Simulation summary

When monoclinic Li11BiO8 in C2/m is calculated with r²SCAN, the density is 3.81 g/cm³, the energy above competing phases is 11 meV/atom and the cohesive energy is 3.98 eV/atom. When monoclinic CoMnVO5 in C2/c is calculated with r2SCAN+U, the density is 4.24 g/cm³. When tetragonal ZrFe2H4 in I4_1/a is calculated with r²SCAN, the density is 6.17 g/cm³, the energy above competing phases is 60 meV/atom, the cohesive energy is 3.69 eV/atom and the states at Fermi level is 0.41 per eV per atom. As measured, FeP2 (Pnnm) has a density of 5.107 g/cm³ (loellingite, 298 K). We ran GGA-PBE on zuktamrurite (iron diphosphide) and found that its density is 5.13 g/cm³ and its cohesive energy is 4.53 eV/atom. We ran r2SCAN+rVV10 on trigonal RbSrLaI6 in P312 and found that its density is 3.77 g/cm³, its energy above competing phases is 93 meV/atom and its cohesive energy is 3.49 eV/atom. When tetragonal ordered Cs0.5Li0.5Si in I-42d is calculated with r²SCAN, the density is 2.49 g/cm³, the energy above competing phases is 52 meV/atom and the cohesive energy is 3.03 eV/atom. When hexagonal La2NiVO6 in P6_3/mmc is calculated with r2SCAN+rVV10, the density is 6.52 g/cm³ and the cohesive energy is 6.16 eV/atom. When orthorhombic KBa in Cmcm is calculated with GGA-PBE, the density is 2.12 g/cm³, the cohesive energy is 1.28 eV/atom and the states at Fermi level is 1.07 per eV per atom.